The (011) surface of BiSb2Se4 in Cmcm was studied in r²SCAN+rVV10, where its γ_surf equals 0.27 J m-2.
The (100) surface of Mg3MnO4 in Cmmm was studied in r²SCAN+U, where its γ_surf equals 0.97 J m-2.
Within r²SCAN, Cu2Sb-type MnAlGe(1 0 0) is found to have a γ_surf of 1.30 J m-2.
Within r²SCAN, N1 Si3 Ti5(11-22) in P63/mcm, No. 193 is found to have a γ_surf of 2.10 J m-2.
Within r²SCAN, Ba1 Rh2(3 1 1) in Fd-3m, No. 227 is found to have a γ_surf of 0.94 J m-2.
Within r²SCAN, Nb6 Si5(0 1 0) in Ibam, No. 72 is found to have a γ_surf of 2.07 J m-2.
Within r²SCAN, Ge1 Si7(1 0 0) in P-43m, No. 215 is found to have a γ_surf of 1.57 J m-2.
Within r²SCAN+rVV10, the (013) surface of Mg2Hg in Pnma is found to have a γ_surf of 0.83 J m-2.
Within r²SCAN+rVV10, Al2 As1 Sb1(1 1 0) in I-42d, No. 122 is found to have a γ_surf of 0.84 J m-2.
Within r²SCAN, K2 O11 Sb4(3 1 -1) in C2/m, No. 12 is found to have a γ_surf of 0.90 J m-2.
The (010) surface of Ta2Ni3Se8 in Pbam (no spin) was studied in r²SCAN, where its γ_surf equals 0.23 J m-2.
The (010) surface of MgCdO2 in Pna21 was studied in r²SCAN, where its γ_surf equals 1.24 J m-2.
Within r²SCAN, Ba2 Na1 O1(0 0 1) in Cmme, No. 67 is found to have a γ_surf of 0.23 J m-2.
Fe1 Ta8(1 1 0) in I4/mmm, No. 139 was studied in r²SCAN, where its γ_surf equals 2.52 J m-2.
Ag1 Hf1 K1 Te3(1 0 0) in P21/m, No. 11 was studied in r²SCAN, where its γ_surf equals 0.29 J m-2.
Within r²SCAN, Hf2 Sn1(0 1 2) in Pnma, No. 62 is found to have a γ_surf of 1.65 J m-2.